We ran r²SCAN on Ru occupying an interfacial Si site in the coincidence-matched Si-terminated CoSi<sub>2</sub>(111)/Ti(0001) heterostructure (solute coverage 1 atom per 0.86 nm², 7:12 coincidence cell, 10.9° rotation, Ti strained -2.2% and -2.2%) (remark: not checked against measurements; an idealized interface, with no sites tried inside the Ti; the partner has distorted; a lower, rearranged form isn't counted; the host has moments that may be an artifact; the interface was relaxed in a higher electronic state; the conductor would break within itself first) and found that its substitutional-solute segregation energy to the CoSi<sub>2</sub> fracture surface from bulk CoSi<sub>2</sub> (negative for favorable segregation) is -0.78 eV.